DFT results

According to rev-vdW-DF2, CH2CC* on Mo(321) has a shortest C–Mo bond length between adsorbate and surface of 2.07 Å, a longest carbon-carbon bond length in the adsorbate of 1.43 Å and an adsorbate C–H bond length of 1.10 Å.